DFT results

RhEuSi$_3$ (100) in I4mm, 4.2 Å film / DFT-PBEsol / mean density of states in a window of roughly ±0.2 eV centred on E$_F$ 1.198 states/eV per atom / spin polarisation of the electronic states near the Fermi level 64.91 % / highest spin moment of any atom 6.718 μ_B